rev-vdW-DF2 predicts that the band of the antisymmetric C-H stretch of CH3 bonded to Si (4 modes per cell) at the reacting site after the step O-H* + SiMe3(NEt2) → O-SiMe2(NEt2)* + CH4 on OH-terminated α-cristobalite SiO2(101) with 4.9 single Si-OH groups per nm² (1.6 nm² cell) (remark: not checked against measurements; the product may have lower forms) has a surface-normal component of the infrared intensity per cell of 12 km/mol.